Calculated properties

At the HSE06 on r2SCAN geometries level, the recoil ejection of Si from the surface of Si(100)-(2×1):F with one F per dimer Si atom (Si kicked along the outward surface normal, bonded by 4 Si-Si bonds, 2.71 Å beneath the topmost atom, 1.18 nm² supercell, T = 0 K) (remark: the same calculation in r2SCAN missed its lab check on differences between elements' cohesive energies) shows an energy cost of removing a neutral silicon atom with all atomic positions fixed of 9.13 eV. According to r2SCAN+rVV10 on r2SCAN geometries, the recoil ejection of HfCl from the surface of rearranged form of bare monoclinic HfO2(001), then modified (added HCl: 0.9 per nm²) (outward-normal kick to the whole HfCl group incl. shared ligands, 5 Hf-O and 1 Cl-Hf bonds to the surface, Hf 1.97 Å below the highest atom, 1.06 nm² cell, 0 K) (remark: not checked against measurements) has a frozen-fragment dissociation energy for loss of neutral HfCl of 21.41 eV. At the PBEsol on r2SCAN geometries level, the recoil ejection of F from the surface of initially bare Mo(100), then modified (added F: 5.1 per nm²) (kick along the outward normal to the F atom, which has 2 F-Mo bonds to the surface and is outermost, 0.79 nm² cell at 0 K) (remark: the same calculation in r2SCAN missed its lab check on differences between elements' cohesive energies) shows an energy cost of removing a neutral fluorine atom with all atomic positions fixed of 5.94 eV. According to RPBE on r2SCAN geometries, the recoil ejection of N from the surface of clean Ru(0001) + 1.3 N/nm² (outermost surface N, 3-fold coordinated to Ru, kicked straight out along the normal, lateral cell area 0.76 nm², 0 K) (remark: the same calculation in r2SCAN missed its lab check on differences between elements' cohesive energies) has an energy cost of removing a neutral nitrogen atom with all atomic positions fixed of 5.99 eV. According to HSE06 on r2SCAN geometries, the recoil ejection of SiCl from the surface of Si0.5Ge0.5(100)-(2×1), with one H on each dimer atom, then modified (H replaced by Cl: 3.3 per nm²) (kick along the outward normal to the group SiCl as a whole, which has 2 Si-Si and 1 Si-Ge bonds to the surface and whose Si lies 2.00 Å below the highest atom, 1.22 nm² cell at 0 K) (remark: not checked against measurements) has a frozen-fragment dissociation energy for loss of neutral SiCl of 6.32 eV. At the RPBE on r2SCAN geometries level, the recoil ejection of O from the surface of initially clean TiN(100) in which N is replaced by 2 O, 11.2 per square nanometre (O atom 0.08 Å below the topmost atom, with 2 O-Ti bonds to the surface, recoil along the outward surface normal, 0.71 nm² cell, 0 K) (remark: not checked against measurements) shows an energy cost of removing a neutral oxygen atom with all atomic positions fixed of 8.69 eV.